Calculated properties

Cu6Zn5Ge (P2/m), neutral Cu vacancy (next to 4 Cu, 2 Ge and 6 Zn), 24-atom cell, from the pure elements by LDA (remark: doubtful: it includes the strain energy of another functional's geometry) → energy of formation 0.59 eV
Cs2TaVCl12 (cesium tantalum vanadium chloride) (P2/m) by LDA (remark: doubtful) → electron effective mass m* 3.84 m₀
Cd2SePo (I-42d) by HISS+SOC → computed VBM–CBM gap 0.38 eV
HfTaSnS6 (P3m1), I substituting for S (site 3 of 6), 1 in 24 by PET-MAD-S 1.6 (machine-learned potential) (remark: doubtful: it includes the strain energy of another functional's geometry) → substitution energy E_sub 0.57 eV
Ti10Ga6C (titanium gallium carbide) (P-31m) by SevenNet-l3i5 (machine-learned potential) → stiffness matrix element C44 48.43 GPa, Poisson's ratio (Voigt–Reuss–Hill average) 0.300
Y2Rh2Zn intermetallic (C2/c), (0 1 0) surface plane, 10.6 Å film by SG4 (remark: doubtful: it includes the strain energy of another functional's geometry) → surface energy γ 1.59 J/m^2
InGaAlSb3 (indium gallium aluminum antimonide) (P3m1), Pb replacing In (site 1 of 2), 1 in 6 by PET-MAD-S 1.6 (machine-learned potential) → substitution energy E_sub 0.86 eV
NbTi2Sn2S10 (C2/m), sheet, 1 layer by r²SCAN+D3(BJ) → formation energy -0.99 eV atom⁻¹
Rb3BiF6 (R3), neutral Rb vacancy (site 2 of 3), 30-atom cell by PBEsol → net spin magnetic moment per cell 1 μB, maximum spin magnetic moment on a single atom 0.162 μB
Ta3V4Sn intermetallic (P4/mmm), neutral vanadium-on-Ta antisite defect (site 1 of 3), 32-atom cell, from the pure elements by HSE06 (remark: doubtful: it includes the strain energy of another functional's geometry) → energy of formation 0.26 eV
Zr5TiZn6 (Cmmm), neutral Zn vacancy (next to 1 Ti, 6 Zn and 7 Zr), 36-atom cell by LDA → density of states within about 0.4 eV of the Fermi energy 0.695 states/eV per atom
CdI2-type CaI2 (P-3m1), sheet, 2 layers by r²SCAN+D3(BJ) → cleaving energy 0.17 J/m^2
Ga3Al5As8 (Pmm2), Hg substituting for Ga (site 1 of 2), 1 in 6 by r²SCAN → unit-cell edge length a 4.004 Å, unit cell dimension b 8.079 Å, c-axis lattice parameter 11.44 Å, average of the 4 shortest interatomic distances from the doping site 2.609 Å, ΔV/V (per-atom volumes) 1.275 %
VRu4Ge3 (vanadium ruthenium germanide) (I4/mmm), (1 0 0) surface plane, 4.2 Å film by PBEsol → computed VBM–CBM gap 0.00 eV
ScHf2Zn9 (C2/m), (100) surface, 8.4 Å film by LDA → workfunction 3.86 eV
Ba2In2AsP (Pmn2_1) by SevenNet-0 (machine-learned potential) → formation energy -0.82 eV atom⁻¹
ordered In0.75Al0.25Sb(11-20) surface (P3m1), 11.3 Å film by PBEsol → EA 3.89 eV
Rh2NiGe (rhodium nickel germanide) (Fm-3m), (1 1 0) surface plane, 4.2 Å film by MACE-MPA-0 (machine-learned potential) → surface energy γ 1.49 J/m^2
Mg4Au2Ag3 intermetallic (P-3m1) by WC → density of states within about 0.4 eV of the Fermi energy 0.268 states/eV per atom
Ca2IrPt3Al4 intermetallic (P-4m2) by r²SCAN → density of states within about 0.4 eV of the Fermi energy 0.388 states/eV per atom
AuAg3 intermetallic (C2/m), (0 1 0) surface plane, 4.3 Å film by HSE06 → density of states within about 0.2 eV of the Fermi energy 0.234 states/eV per atom
AgAl5 intermetallic (P3m1), neutral B interstitial, 48-atom cell, Al-rich by LDA (remark: doubtful: it includes the strain energy of another functional's geometry) → energy of formation 0.89 eV
karrooite (MgTi2O5), In replacing Ti, 1 in 12 by PET-OMat-S+D3(BJ) (machine-learned potential) → substitution energy E_sub 5.88 eV
AuSnSbTe3(0 1 0) surface (P2_1/m), 8.6 Å film by HSE06 → computed min. direct gap 1.084 eV
CuPS3 (C2/m) by MACE-MPA-0 (machine-learned potential) → volume per atom 22.3 Å3/atom
Pb2AlTaO6 (lead aluminum tantalum oxide) (R-3), neutral Ta-on-Pb antisite defect, 40-atom cell by PBEsol → mean radial shift ⟨Δr⟩ of the defect's first neighbours (negative if inward) -0.083 Å, maximum change in position of a host atom 0.552 Å
MnFe2Ni3 intermetallic (C2/m), (1 0 0) surface plane, 7.4 Å film by LDA → magnetization M 1.82 μB per atom
Ra2PbTeO6 (Fm-3m), (110) surface, 9.2 Å film by r²SCAN+rVV10 → ionization potential (IP) 4.92 eV
Ti2Si3 (titanium silicide) (Fmmm), neutral H interstitial, 30-atom cell by r²SCAN → maximum change in position of a host atom 0.101 Å
In2Se (indium selenide) (P6_3/mmc), (0001) surface plane, 16.9 Å film by r²SCAN-L → density of states within about 0.2 eV of the Fermi energy 0.291 states/eV per atom
WV2IrO8 (tungsten vanadium iridium oxide) (Imm2), In replacing vanadium (site 2 of 2), 1 in 6 by BLYP (remark: doubtful: it includes the strain energy of another functional's geometry) → substitution energy E_sub 3.61 eV
SrSc4Ni5 (P4/mmm) by PBEsol → density of states within about 0.2 eV of the Fermi energy 0.630 states/eV per atom